When a single Au adatom at an A step (with a square microfacet) of Pd(111) is calculated with PBEsol, the total-energy difference, adatom at the base of the step minus adatom on the terrace is -0.800 eV. We ran RPBE on a single Ni adatom at a close-packed step on the V(110) surface (remark: the adatom is metastable, as it's lower once it enters or rearranges the surface) and found that its total-energy difference, adatom at the base of the step minus adatom on the terrace is -0.373 eV. When a single Al adatom at a close-packed step on the Rh(100) surface is calculated with RPBE, the total-energy difference, adatom at the base of the step minus adatom on the terrace is -0.364 eV.